Computed values

According to HSE06, Hf_Si–Li_i in α-quartz silicon(IV) oxide (space group P3_221, No. 154) (charge 0, spin 1/2, about C2 symmetry, nucleus: O with 1 Si at 1.59 Å, 1 Li at 1.82 Å and 1 Hf at 2.04 Å, 2.04 Å from the atom with the most spin, mean of 2 alike) (remark: this charge is never the stable one) has an isotropic hyperfine parameter a for ¹⁷O of -23.2 MHz, a ¹⁷O anisotropic hfi parameter (A∥ − a)/2 of -4.21 MHz, a quadrupolar coupling constant χ of oxygen-17 of -2.96 MHz, an EFG asymmetry parameter η of 0.40, an integrated spin magnetization in the atom's Voronoi volume of 0.065 electrons and an atomic s spin population ρ_s (PAW sphere) of 0.002 electrons.
According to r2SCAN, Ca_Hf–S_O in baddeleyite-type hafnium(IV) oxide (O site (3 × Hf, 2.04–2.14 Å), q = +2) (remark: such values missed their lab check) has an O 1s BE shift vs. defect-free bulk in the initial-state approximation (single atom 3.2 Å from the defect centre, higher-valued of 2 environments at this distance) of 0.69 eV, an O 1s binding energy shift relative to defect-free bulk in the initial-state approximation (single atom 3.4 Å from the defect centre) of 0.68 eV, an O 1s binding energy shift relative to defect-free bulk in the initial-state approximation (single atom 3.5 Å from the defect centre) of 1.09 eV, an O 1s binding energy shift relative to defect-free bulk in the initial-state approximation (single atom 3.9 Å from the defect centre) of 0.66 eV, an oxygen 1s initial-state core-level shift (CLS) in binding energy with respect to the pristine crystal, for the one atom with the lower value among 2 inequivalent types 4.0 Å from the center of the defect of 0.51 eV and an O 1s BE shift vs. defect-free bulk in the initial-state approximation (single atom 4.0 Å from the defect centre, higher-valued of 2 environments at this distance) of 0.66 eV.